First-principles data

Li/InAlAs2(110) stack / r2SCAN with HSE06 band edges (remark: this method failed a lab check: a barrier's change between two contacts on one III–V crystal; this method failed a lab check: a barrier's change between two nitrides or other such compounds on Si or Ge) / n-type Schottky barrier height -0.16 eV / p-type Schottky barrier height 1.52 eV
Pd(100) covered by trigonal La2O3(0001) / r2SCAN+rVV10 (remark: an idealized interface; this method failed its lab check) / clamped-ion inverse interface capacitance -0.6 m²/F / added EOT (electronic response only) -0.2 Å
P-3m1 ZrS2(0001) on P21/c Ba3P14(10-1) / r2SCAN+rVV10 / work of separation 0.24 J/m^2 / d_min (film–substrate) 2.60 Å / interface dipole potential step ΔV 1.24 eV
Ir(111) bonded to ZrO2(001) (tetragonal zirconia structure) / r2SCAN+rVV10 with HSE06 band edges / n-type Schottky barrier height 1.95 eV
GaO2H(100) covered by InGaSb2(001) [zincblende (100)] / r2SCAN+rVV10 / work of separation 0.44 J/m^2 / d_min (film–substrate) 2.81 Å / interface dipole potential step ΔV -0.20 eV
bilayer Sb4Te3Se3 / r2SCAN+rVV10 / normal traction–separation stiffness 36.5 GPa/nm / shear stiffness 15.8 GPa/nm / vertical gap between the layers' outermost atomic centres 2.951 Å
CoGa on InGaAs2(110) / r2SCAN with HSE06 band edges (remark: this method failed a lab check: a barrier's change between two contacts on one III–V crystal; this method failed a lab check: a barrier's change between two nitrides or other such compounds on Si or Ge) / n-type Schottky barrier height -0.06 eV / p-type Schottky barrier height 0.57 eV
HoAuSn(110) covered by InGaP2(112) [zincblende (110)] / r2SCAN+rVV10 / work of separation 1.55 J/m^2 / d_min (film–substrate) 2.55 Å / interface dipole potential step ΔV 0.60 eV
Ba2SnO4(001) covered by ZnAl2O4(100) / r2SCAN+rVV10 / work of separation 1.71 J/m^2 / d_min (film–substrate) 1.76 Å / interface dipole potential step ΔV 2.99 eV
bilayer ScTe3 / r2SCAN+rVV10 (remark: this method failed a lab check: work of separation) / work of separation 0.389 J/m^2
Cu2ZnSiS4(010) covered by MgO(100) / r2SCAN+rVV10 / work of separation 0.35 J/m^2 / d_min (film–substrate) 2.82 Å / interface dipole potential step ΔV -0.20 eV
KHgF3(110) covered by VFeSb(110) / r2SCAN+rVV10 / work of separation 2.34 J/m^2 / d_min (film–substrate) 1.81 Å / interface dipole potential step ΔV -1.28 eV
Ni3Pt on amorphous SiO2 / r2SCAN meta-GGA (remark: a learned potential made the glass) / effective metal work function 4.515 eV / vacuum WF of the gate electrode with the dielectric removed 4.736 eV / unrelaxed work of separation 0.681 J/m^2
Pr2O2S(0001)/WS2(0001) heterojunction / r2SCAN+rVV10 with HSE06 band edges (remark: 4f levels left out) / valence-band edge of the film above that of the substrate -0.15 eV / conduction-band edge of the film above that of the substrate 2.22 eV
Zn2SiO4(21-31) covered by Co2Si(101) / r2SCAN+rVV10 (remark: this method failed a lab check: work of separation) / work of separation 1.82 J/m^2
PdS2 monolayer/Zn(0001) interface / r2SCAN+rVV10 / unrelaxed work of separation W_sep 0.479 J/m^2 / interlayer distance 2.82 Å / work function Φ of the contact 4.300 eV / vacuum level (VL) shift due to the added sheet 0.186 eV
Pna21 BiInO3(100) on F-43m GaAs(110) / r2SCAN+rVV10 with HSE06 band edges / valence-band edge of the film above that of the substrate -1.95 eV
Ge–AlAs0.25P0.75 heterointerface on a (110) Ge substrate / HSE06+SOC / valence-band edge of the first layer above that of the second layer 1.477 eV / calculated band gap Eg of the first layer 0.716 eV / calculated band gap Eg of the second layer 1.984 eV
Fd-3m LaMg2(100) on Pm-3m ScPd3(100) / r2SCAN+rVV10 / work of separation 3.26 J/m^2 / d_min (film–substrate) 2.62 Å / contact potential difference Φ(film) − Φ(substrate) -1.77 eV
Fm-3m HfN(100) on C2/c ZrMo2O8(001) / r2SCAN+rVV10 / d_min (film–substrate) 1.99 Å / interface dipole potential step ΔV -2.98 eV
Au5Sn/CdS(0001) stack / r2SCAN with HSE06 band edges (remark: this method failed its lab check) / n-type Schottky barrier height 0.60 eV / p-type Schottky barrier height 1.57 eV
Fm-3m Co2FeAl(100) on I-42m Cu2ZnGeSe4(001) / r2SCAN+rVV10 / d_min (film–substrate) 2.37 Å / interface dipole potential step ΔV -0.57 eV
P-6m2 NbN(10-10) on Ccce AuSn4(010) / r2SCAN+rVV10 / work of separation 1.05 J/m^2 / d_min (film–substrate) 2.26 Å / contact potential difference Φ(film) − Φ(substrate) 1.21 eV
Mo_Co substitutional defect at the interface between CoSi2(001) and Si0.5Ge0.5(001), 1.62×10¹⁴/cm² / r2SCAN meta-GGA (remark: the contact is strongly strained; a lone dopant may differ; an idealized interface; this method failed its lab check) / ΔE_seg (CoSi2 bulk → interface) -0.10 eV